First-principles data

Task: estimate the a mean-field microkinetic model on r²SCAN+rVV10//rev-vdW-DF2 (worse than guessing on published processes) result for three-step thermal ALD of Rh on the Rh(111) surface with sequential Rh(CH2CHCH2)(CO)2, CH3CH2I and H2 exposures (doses: 10 Pa for 2 s then 100 Pa for 10 s then 100 Pa for 10 s, with 5 s purges) (remark: this model missed its lab check; the model has no sink for the precursor's carbon, so any that stays limits growth; no sign that the precursor is stable; the slab's lower magnetic state isn't used).
Answer: highest temperature of the ALD window (scanned from 50 to 400 °C) 250 °C

Q: What does a mean-field microkinetic model on optB88-vdW//rev-vdW-DF2 (worse than guessing on published processes) give for thermal-mode ALD Ir on Ir(111) (precursor: IrCl(CO)3, co-reactant: B2H6) (doses: 10 Pa for 2 s then 100 Pa for 10 s, with 5 s purges) (remark: this model missed its lab check; the model has no sink for the precursor's carbon, so any that stays limits growth; no sign that the precursor is stable; saturation is unsure, as dense layers rebuild the surface)?
A: The highest temperature of the ALD window (scanned from 50 to 400 °C) is 175 °C.

Task: estimate the a mean-field microkinetic model on rev-vdW-DF2 (worse than guessing on published processes) result for thermal ALD of Ru on Ru(0001) from Ru(cymene)(tmm), then O2, then NH3 (doses: 10 Pa for 2 s then 100 Pa for 10 s then 100 Pa for 10 s, with 5 s purges, cymene: p-cymene, tmm: trimethylenemethane) (remark: this model missed its lab check; the model has no sink for the precursor's carbon, so any that stays limits growth; no sign that the precursor is stable; rests on which adsorbates are assumed to crowd each other; the precursor may go on decomposing, so the real window may end far lower; the film may be impure).
Answer: highest temperature of the ALD window (scanned from 50 to 400 °C) 400 °C

Task: estimate the a mean-field microkinetic model on optB88-vdW//rev-vdW-DF2 (worse than guessing on published processes) result for plasma-free (thermal) ALD of Mo on Mo(110) (pulse order: CpMo(CO)2(π-allyl), O2, NH3) (doses: 10 Pa for 2 s then 100 Pa for 10 s then 100 Pa for 10 s, with 5 s purges) (remark: this model missed its lab check; the precursor already loosens a ligand as it lands; the model has no sink for the precursor's carbon, so any that stays limits growth; no sign that the precursor is stable; saturation is unsure, as dense layers rebuild the surface).
Answer: highest temperature of the ALD window (scanned from 50 to 400 °C) 400 °C